When MgTcH8 (P-1, no. 2) is calculated with r²SCAN, the density ρ is 2.75 g cm⁻³, the E_hull (compound itself excluded from the hull) is 53 meV/atom and the E_coh is 2.76 eV/atom.
We ran r²SCAN on SrEuPt2P2 (P-3m1, no. 164) and found that its density ρ is 8.98 g cm⁻³, its E_hull (compound itself excluded from the hull) is 7 meV/atom, its E_coh is 4.98 eV/atom and its total DOS at the Fermi energy is 0.74 per eV per atom.
When β-NaFeO2-type cadmium germanium nitride is calculated with r²SCAN, the density ρ is 6.74 g cm⁻³, the E_hull (compound itself excluded from the hull) is -7 meV/atom and the E_coh is 3.74 eV/atom.
We ran r2SCAN+U on CaFeO(AsO4) (C2/c, no. 15) and found that its density ρ is 4.28 g cm⁻³ and its E_hull (compound itself excluded from the hull) is 12 meV/atom.
When Ca2Ti2Ni3Si3 (Pm, no. 6) is calculated with PBE, the density ρ is 3.95 g cm⁻³, the E_hull (compound itself excluded from the hull) is 41 meV/atom, the E_coh is 4.88 eV/atom and the total DOS at the Fermi energy is 0.59 per eV per atom.
When K2AgNiF6 (P4/mbm, no. 127) is calculated with r2SCAN+U, the density ρ is 4.16 g cm⁻³.
When Sc2In (P63/mmc, no. 194) is calculated with r²SCAN, the density ρ is 4.92 g cm⁻³, the E_hull (compound itself excluded from the hull) is -31 meV/atom, the E_coh is 3.96 eV/atom and the total DOS at the Fermi energy is 0.88 per eV per atom.
When ZnBe3ReN5 (P21, no. 4) is calculated with r2SCAN+rVV10, the density ρ is 5.98 g cm⁻³ and the E_coh is 5.18 eV/atom.